r2SCAN run on C15 NbCr2 [Fd-3m], (111) surface, ending in half a plane of Cr over Nb finished: surface energy = 3.4 J/m2
r2SCAN+rVV10 run on Eu3Al2As4 [C2/c], (110) surface, ending in AlAs over Eu finished: surface energy = 0.9 J/m2
r2SCAN run on CaP7 (calcium phosphide) [P2_1/c], (10-2) slab, terminated by CaP over 2 P finished: surface energy = 0.3 J/m2
r2SCAN run on (010)-oriented AgHgPS4 surface [Pc], terminated by S over HgS finished: surface energy = 0.2 J/m2